Computed values

Compound	Space group	Case	Method	Result
orthorhombic CdZr₂N	Cmcm	-	DFT (r2SCAN)	density of states within about 0.2 eV of the Fermi level 0.466 states/eV per atom; shear modulus (Hill average) 82.09 GPa; Young's modulus (Hill average) 204.1 GPa; Poisson's ratio (Hill average) 0.243; longitudinal speed of sound in a polycrystal 5.668 km/s; transverse speed of sound in a polycrystal 3.301 km/s
monoclinic CrNa₃H₆	C2/m	-	DFT-PBEsol	density 1.904 g/cm³; mean distance to the nearest neighbour 1.875 Å; lattice constant a 9.281 Å; lattice constant b 5.369 Å; lattice constant c 5.410 Å; β of the conventional cell 124.7 °
orthorhombic GeSiCSn	Pmm2	-	hybrid DFT (HSE06)	theoretical band gap 0.00 eV
cubic Pt₇Zr₄Ge₆	Im-3m	-	PET-OMAD-S (machine-learned potential)	shear modulus (Hill average) 41.87 GPa; Young's modulus (Hill average) 116.2 GPa; elastic constant C11 217.4 GPa; elastic constant C12 150.0 GPa; elastic constant C44 48.43 GPa; Poisson's ratio (Hill average) 0.388
tetragonal Al₃AgCo₃	I4mm	-	PET-OMat-S (machine-learned potential)	formation energy -0.12 eV/atom
orthorhombic Ca₄N₂Se	Cmcm	pressure: 10 GPa	SevenNet-0 (machine-learned potential)	volume 17.6 Å³/atom
monoclinic MnTiTe₄	C2/m	-	PBEsol+DMFT	largest lasting moment of a d shell in the paramagnet 3.393 μB; largest instantaneous moment of a d shell 3.578 μB
trigonal Ni₄Co₅Ir	P3m1	pressure: 5 GPa	MACE-MPA-0 (machine-learned potential)	volume 11.2 Å³/atom
orthorhombic CdAg₂CsF₅	Immm	-	LDA (VWN)	theoretical smallest direct gap 1.137 eV
Co7Pt	Fmm2	-	PET-OMat-S (machine-learned potential)	shear modulus (Hill average) 93.15 GPa; Young's modulus (Hill average) 235.3 GPa; Poisson's ratio (Hill average) 0.263; longitudinal speed of sound in a polycrystal 5.149 km/s; transverse speed of sound in a polycrystal 2.919 km/s; elastic Debye temperature 427.7 K
Li2CaMgBr6	R3	-	SevenNet-l3i5 (machine-learned potential)	volume 26.9 Å³/atom
orthorhombic In₂AlSb₃	Imm2	[100] axis strained uniaxially by +2%	hybrid DFT (HSE06)	density of states within about 0.4 eV of the Fermi level 0.289 states/eV per atom